Computed values

r2SCAN predicts that P_Ta substitutional defect in amorphous Ru37Ta37N26 (avg. over sites) (remark: not checked against measurements; a learned potential made the glass; only 1 site gave a value; sites were chosen for an easy hop of the host's atom) has a binding energy to a neighboring Ta vacancy (positive = attractive) of 0.05 eV and a vacancy exchange barrier with a neighboring Ta vacancy of 1.57 eV.